{"compound": "HfSnS2Te2", "space_group": "P3m1", "system": "neutral antisite Te on the S sublattice (next to 3 Hf), 24-atom supercell", "method": "r2SCAN+rVV10", "DOS near EF (about ±0.4 eV) [states/eV per atom]": 0.197}
{"compound": "Zr5Sb3As", "space_group": "P63/mcm", "system": "Bi substituting for Sb, 1 in 12", "method": "rev-vdW-DF2", "DOS near EF (about ±0.4 eV) [states/eV per atom]": 0.579}
{"compound": "Sc4Ge2O", "space_group": "I4/mmm", "method": "r2SCAN+SOC", "DOS near EF (about ±0.4 eV) [states/eV per atom]": 0.754}
{"compound": "Ti4WGe3", "space_group": "I4/mcm", "method": "r2SCAN+SOC", "DOS near EF (about ±0.4 eV) [states/eV per atom]": 0.671}
{"compound": "TiCo2Al2", "space_group": "I4/mmm", "system": "neutral Al vacancy, 25-atom supercell", "method": "r²SCAN", "DOS near EF (about ±0.4 eV) [states/eV per atom]": 0.765, "degree of spin polarisation around EF [%]": -41.91, "highest spin moment of any atom [μB]": 1.820}
{"compound": "In3Al3N2As4", "space_group": "P3m1", "system": "neutral In vacancy (next to 3 N), 36-atom supercell", "method": "r²SCAN", "DOS near EF (about ±0.4 eV) [states/eV per atom]": 0.310}
{"compound": "La4GePTe2", "space_group": "P2/m", "system": "neutral La vacancy (next to 1 Ge, 2 P and 3 Te), 32-atom supercell", "method": "HISS", "DOS near EF (about ±0.4 eV) [states/eV per atom]": 0.146}
{"compound": "TiIrRhGa", "space_group": "I-4m2", "system": "neutral Ga vacancy, 32-atom cell", "method": "r2SCAN+SOC", "DOS near EF (about ±0.4 eV) [states/eV per atom]": 0.340}
{"compound": "TiNbRu6", "space_group": "P4/mmm", "system": "neutral Ru vacancy (next to 4 Nb and 8 Ru), 32-atom supercell", "method": "r²SCAN", "DOS near EF (about ±0.4 eV) [states/eV per atom]": 1.120}
{"compound": "Rh3Co13", "space_group": "P-6m2", "system": "Cu substituting for Rh (site 1 of 2), 1 in 9", "method": "r2SCAN+rVV10", "DOS near EF (about ±0.4 eV) [states/eV per atom]": 0.816, "degree of spin polarisation around EF [%]": -64.81, "total spin moment per cell [μB]": 80.49, "highest spin moment of any atom [μB]": 2.061}
{"compound": "TaNbMo4P6", "space_group": "P-6m2", "system": "neutral Mo vacancy (site 1 of 2), 48-atom supercell", "method": "r²SCAN", "DOS near EF (about ±0.4 eV) [states/eV per atom]": 0.408}
{"compound": "Pt5S3Se6Te", "space_group": "P3m1", "system": "neutral Li interstitial, 45-atom cell", "method": "GFN1-xTB (tight binding)", "DOS near EF (about ±0.4 eV) [states/eV per atom]": 0.323}